At the GGA-PBEsol level, a B dopant on an O site in B4 zinc monoxide (net charge +3, off-centre B in the optimised geometry, akin to an interstitial with an adjacent vacancy) (remark: from a small supercell, whose images affect the defect strongly; the force constants are rough) shows a B–O bond-stretching force constant (closest O atom among the neighbours of B and of its original site) of 22.3 eV/Å², a B–O bond-stretching force constant k (2nd–3rd closest O among the neighbours of B and of its original site) of 18.8 eV/Å², a B–Zn bond-stretching force constant (closest Zn atom among the neighbours of B and of its original site) of 5.0 eV/Å², a B–Zn stretching force constant for the 2nd nearest Zn atom among the neighbors of B and of its initial site of 1.9 eV/Å², a radial force constant for the 3rd to 4th shortest B–Zn contacts (counting Zn atoms neighbouring B or its unrelaxed site) of 1.8 eV/Å² and a B–Zn bond-stretching force constant (5th closest Zn atom among the neighbours of B and of its original site) of 0.6 eV/Å².